With WC, we obtain for a neutral Pd vacancy (site 4 of 4) in HfZrTiPd4As4 in P1 (33-atom cell) a computed gap between filled and empty levels of 0.000 eV.

Calculations on a neutral Na vacancy (V_Na) (16-fold site) in Na₂AuSn₃ in P6₃/mmc, #194 (supercell size: 24 atoms) with hybrid DFT (HSE06) yield a computed gap between filled and empty levels of 0.000 eV.

Calculations on a Cu substitutional on Zn (Cu_Zn) in Mg₂SnZnO₄ in Pmm2, #25 (substitution level 1/4) with DD-RSH-CAM yield a computed gap between filled and empty levels of 2.345 eV, a net spin moment of the cell of 1 μB and a largest spin moment on one atom of 0.885 μB.

Calculations on a Ru substitutional on Rh (Ru_Rh) in RhAs₃ in Im3̄, #204 (substitution level 1/8) with rVV10 yield a computed gap between filled and empty levels of 0.000 eV.

With hybrid DFT (HSE06), we obtain for a Co substitutional on Pd (Co_Pd) in Sc₂Pd in Fd3̄m, #227 (substitution level 1/8) a computed gap between filled and empty levels of 0.000 eV.

Calculations on Ta₅Nb₂N₇ in P6̄m2, #187 with r2SCAN+SOC yield a computed gap between filled and empty levels of 0.000 eV.

With r2SCAN+D3(BJ), we obtain for TiSnS₂Se₂ in P3̄m1, #164 a computed gap between filled and empty levels of 0.170 eV.

With DFT-PBEsol, we obtain for a Sb substitutional on Te (Sb_Te) in CsAuCdTe₂ in C2/m, #12 (substitution level 1/12) a computed gap between filled and empty levels of 0.000 eV.